Computed values

Compound & Symmetry & System & Theory & Remark & Result \\
\hline
Al & - & (111)-oriented film, ~12 Å thick, outermost Al replaced by Ti & PBE & - & density of states within about 0.2 eV of the Fermi level 0.821 states/eV per atom; spin polarisation near the Fermi level 26.29 %; largest spin moment on one atom 0.686 μB \\
alpha-Tl(0001) surface & - & 5.6 Å thick film & PBE & - & density of states within about 0.2 eV of the Fermi level 0.947 states/eV per atom \\
NiSi(010) surface & Pmmn & 11.4 Å thick film & LDA & - & density of states within about 0.2 eV of the Fermi level 0.362 states/eV per atom \\
CoPtCu5 & Cm & (010) surface, 6.5 Å film & PBEsol & - & density of states within about 0.2 eV of the Fermi level 0.752 states/eV per atom; spin polarisation near the Fermi level -44.43 %; largest spin moment on one atom 1.728 μB \\
beta-Sn(101) surface & I4$_{1}$/amd & 5.7 Å thick film & LDA & - & density of states within about 0.2 eV of the Fermi level 0.365 states/eV per atom \\
MoN(10-10) surface & P6$_{3}$/mmc & 9.9 Å thick film & r2SCAN & - & density of states within about 0.2 eV of the Fermi level 0.478 states/eV per atom \\
MnNi2Ge2 & Cmcm & (001) surface, 9.6 Å film & PBE & doubtful & density of states within about 0.2 eV of the Fermi level 1.412 states/eV per atom \\
HfCo$_{2}$Si$_{2}$(100) surface & I4/mmm & 7.4 Å thick film & PBE & - & density of states within about 0.2 eV of the Fermi level 1.003 states/eV per atom \\
ScLaGe(100) surface & I4/mmm & 6.5 Å thick film & r2SCAN & - & density of states within about 0.2 eV of the Fermi level 1.531 states/eV per atom \\
Ti$_{2}$CN(010) surface & C2/m & 7.5 Å thick film & r2SCAN & - & density of states within about 0.2 eV of the Fermi level 0.342 states/eV per atom \\
NiCoFe$_{2}$ & Pmmm & - & LDA & - & density of states within about 0.2 eV of the Fermi level 1.631 states/eV per atom; mean Fermi velocity 2.023 10⁵ m/s; spin polarisation near the Fermi level 35.77 %; largest spin moment on one atom 1.697 μB \\
Ba2N & R-3m & (11-20) surface, 8.1 Å film & PBE & - & density of states within about 0.2 eV of the Fermi level 0.423 states/eV per atom \\
Ni$_{2}$Ge(001) surface & Pnma & 7.3 Å thick film & LDA & - & density of states within about 0.2 eV of the Fermi level 0.613 states/eV per atom \\
Ag$_{2}$Li(0001) surface & P-3m1 & 13.7 Å thick film & PBEsol & - & density of states within about 0.2 eV of the Fermi level 0.295 states/eV per atom \\
LaIrGe3 & I4mm & (100) surface, 6.7 Å film & revPBE & doubtful & density of states within about 0.2 eV of the Fermi level 0.351 states/eV per atom \\
WP(11-20) surface & P-6m2 & 8.0 Å thick film & PBEsol & - & density of states within about 0.2 eV of the Fermi level 0.756 states/eV per atom \\
PtBaSb & P-6m2 & - & PBE & - & density of states within about 0.2 eV of the Fermi level 0.620 states/eV per atom; mean Fermi velocity 4.911 10⁵ m/s \\
CuAu-type PtNi(110) surface & - & 7.6 Å thick film & PBEsol & - & density of states within about 0.2 eV of the Fermi level 1.597 states/eV per atom; spin polarisation near the Fermi level -50.04 %; largest spin moment on one atom 0.803 μB \\
WSiGe(010) surface & Pmmn & 4.0 Å thick film & PBE & - & density of states within about 0.2 eV of the Fermi level 1.081 states/eV per atom \\
NiFeB(110) surface & Fmmm & 3.6 Å thick film & LDA & - & density of states within about 0.2 eV of the Fermi level 1.029 states/eV per atom; spin polarisation near the Fermi level -47.23 %; largest spin moment on one atom 2.561 μB \\
IrLaSi$_{3}$ & I4mm & - & LDA & - & density of states within about 0.2 eV of the Fermi level 0.305 states/eV per atom \\
Zr & - & (0001)-oriented film, ~13 Å thick, outermost Zr replaced by Nb & BLYP & - & density of states within about 0.2 eV of the Fermi level 1.816 states/eV per atom \\
L10 CuNi & - & - & PBEsol & doubtful & density of states within about 0.2 eV of the Fermi level 1.143 states/eV per atom \\
Si$_{4}$C(100) surface & I-4m2 & 5.3 Å thick film & r2SCAN & - & density of states within about 0.2 eV of the Fermi level 0.401 states/eV per atom \\
NiCuIn & P3m1 & (11-20) surface, 6.3 Å film & PBE & - & density of states within about 0.2 eV of the Fermi level 0.520 states/eV per atom \\
Hf3Se5Te & Cm & - & PBE+D3(BJ) & doubtful & density of states within about 0.2 eV of the Fermi level 0.098 states/eV per atom \\
NbTaCN(11-20) surface & R3m & 9.5 Å thick film & PBE & - & density of states within about 0.2 eV of the Fermi level 0.463 states/eV per atom \\
GaCuTe$_{2}$ & R-3m & - & rSCAN & - & density of states within about 0.2 eV of the Fermi level 0.585 states/eV per atom; mean Fermi velocity 6.943 10⁵ m/s \\
rutile-type RuO$_{2}$(100) surface & - & 4.5 Å thick film & PBE & - & density of states within about 0.2 eV of the Fermi level 0.903 states/eV per atom \\
CoYSrO$_{4}$(100) surface & I4mm & 9.2 Å thick film & r²SCAN+rVV10 & - & density of states within about 0.2 eV of the Fermi level 0.215 states/eV per atom \\
AgSn2 & I4/mmm & (110) surface, 11.4 Å film & PBE & doubtful & density of states within about 0.2 eV of the Fermi level 0.629 states/eV per atom \\
MnBi & P63/mmc & (11-20) surface, 6.2 Å film & LDA & doubtful & density of states within about 0.2 eV of the Fermi level 0.613 states/eV per atom; spin polarisation near the Fermi level -3.78 % \\